* C2H6N10O2 (space group P-1), at 6 GPa: HSE06+D3(BJ) theoretical band-gap energy 4.2 eV
* Sc<sub>2</sub>CoAl (space group P4/mmm), in the unit cell of Sc<sub>2</sub>CoIn: DFT-PBEsol theoretical band-gap energy 0.0 eV
* Cd<sub>3</sub>Zn<sub>2</sub>S<sub>4</sub>Se (space group Imm2): DFT-HSE06 theoretical band-gap energy 0.6 eV
* AZTS (space group Fmm2): DFT-HSE06 theoretical band-gap energy 1.3 eV
* Ta<sub>3</sub>Ti<sub>3</sub>Ir<sub>2</sub> (space group R32), in the unit cell of Zr<sub>3</sub>Ti<sub>3</sub>Ir<sub>2</sub>: DFT (LDA) theoretical band-gap energy 0.0 eV
* W<sub>3</sub>Pb (space group Pm-3n), (111)-plane biaxial strain: +1%: r2SCAN+rVV10 theoretical band-gap energy 0.0 eV
* ordered Sn<sub>0.5</sub>Ge<sub>0.5</sub> (space group P6<sub>3</sub>mc): DFT (LDA) theoretical band-gap energy 0.0 eV
* CaAl<sub>2</sub>Sb<sub>2</sub> (space group R-3m): N12 theoretical band-gap energy 0.0 eV
* Ta<sub>3</sub>Mn<sub>8</sub>Cd (space group P3m1): DFT-PBEsol theoretical band-gap energy 0.0 eV
* hexagonal Gd2O3 (space group P-3m1), +1.8% shear strain between [11-20] and [1-100]: DFT-r2SCAN theoretical band-gap energy 4.1 eV [experimental value: unstrained Gd2O3 (Ia-3): band gap 5.3 eV (approximate)]
* copper zinc tin sulfide (space group Aem2): DFT-HSE06 theoretical band-gap energy 0.0 eV
* Ga2Al2AsSb3 (space group Fmm2), Amm2 order: mTASK theoretical band-gap energy 1.1 eV
* Sr<sub>4</sub>SbNBr<sub>2</sub> (space group P2<sub>1</sub>/m): vdW-DF3-opt2 theoretical band-gap energy 0.3 eV
* V<sub>15</sub>Fe (space group Cmmm), at 4 gigapascals: DFT-r2SCAN theoretical band-gap energy 0.0 eV
* Zr<sub>2</sub>MoGa<sub>2</sub> (space group P4/mbm): mBEEF theoretical band-gap energy 0.0 eV
* NbVI6 (space group P-31m), +0.75% uniaxial strain along [11-20]: DFT (LDA) theoretical band-gap energy 0.0 eV
* Cd<sub>3</sub>ZnS<sub>3</sub>Te (space group P3m1), +1% strain applied along the [11-20] axis: DFT-HSE06 theoretical band-gap energy 0.6 eV
* Ge<sub>3</sub>As<sub>2</sub>Sb (space group C2/m): r2SCAN+D3(BJ) theoretical band-gap energy 0.2 eV
* V<sub>4</sub>CdO<sub>10</sub> (space group Amm2): DFT-PBEsol theoretical band-gap energy 0.0 eV
* AgNCO (space group Pm), Pm atomic arrangement with 100% mixed pairs: HSE06+D3(BJ) theoretical band-gap energy 3.7 eV
* MgHg<sub>2</sub>Se<sub>3</sub> (space group P-3m1): DFT-HSE06 theoretical band-gap energy 0.0 eV
* Pb<sub>2</sub>Cd<sub>2</sub>SnSe<sub>5</sub> (space group P-1), P-1 atomic arrangement with 60% mixed pairs: HSE12s theoretical band-gap energy 0.5 eV
* lutetium orthoniobate (space group P2/c): TPSS theoretical band-gap energy 3.5 eV
* NbNiSi3 (space group Cmmm), -0.8% uniaxial strain along [001]: DFT-HSE06 theoretical band-gap energy 0.0 eV